DFT results

formula; space group; case; method; onset of strong absorption (10 per μm) [eV]; reflectance at 589 nm [%]; refractive index at 589 nm; extinction coefficient at 589 nm; refractive index at 193 nm; extinction coefficient at 193 nm; measured
Ca1 O5 Ti2; #2; -; DFT (PBEsol); 3.240; 18.99; 2.545; 0.000; 1.962; 1.285; -
chalcopyrite MgGeP2; -; +3% biaxial (001) strain at constant perpendicular cell length; DFT (PBEsol); 1.946; 41.82; 4.382; 1.078; 1.274; 2.445; -
Ba1 Bi1 F1 Se2; #129; -; SCAN+rVV10; 0.926; 54.27; 2.432; 3.081; 1.566; 1.248; -
As2 Ba1 Ge1 O8; #12; +0.8% (001) biaxial strain; HSE06 hybrid DFT; 6.199; 7.445; 1.750; 0.000; 2.113; 0.203; -
Ge1 Li8 O8 Sn1; #38; shear strain of +1.5% between the [010] and [001] directions; evGW@r²SCAN; 7.120; 5.460; 1.610; 0.000; 1.828; 0.000; -
B2PN; Amm2; -; HSE06 hybrid DFT; 2.422; 26.31; 3.092; 0.197; 1.876; 0.698; -
Ni1 Pt1 Si2 Ti2; #160; -; HSE06 hybrid DFT; 1.970; 50.66; 5.763; 0.992; 1.895; 2.203; -
Kr; #166; -; HSE06+D3; 9.230; 2.226; 1.351; 0.000; 1.428; 0.000; Kr (solid, Fm-3m): refractive index = 1.346 (at 546.1 nm, solid at the triple point)